free-standing (001) slab of tetragonal (P42/nmc) Hf0.5Zr0.5O2 with 2 cation layers, indexed with a = 3.6 Å, b = 3.6 Å, c = 5.2 Å, alternating Hf/Zr layers, coverage of 2 H2O per 26 Å² surface cell on each side
functional: HSE06 on r2SCAN+rVV10 geometries
remark: this method missed its lab check; it may have no barrier to the lower form; sensitive to the arrangement of H; only metastable; the k-mesh can miss a band edge
ionisation potential from the bulk valence band maximum at the higher-vacuum-level face: 6.66 eV
IP (bulk VBM, lower-vacuum-level side): 6.14 eV